First-principles data

r2SCAN on r2SCAN+rVV10 geometries run on isolated slab with 6 metal-atom layers built from bulk ferroelectric Pca21 ZrO2 in the (100) orientation, c-polar, clean 1×2 slab cell, 1 Sn substituting Zr per 51 Å² cell, dopants in the top cation layer (remark: the same calculation in r2SCAN+rVV10 missed its lab check; the doped film is only metastable; the doped film is only metastable with the dopants in the middle) finished: segregation energy from the film's middle (negative if favorable) = -0.280 eV per Sn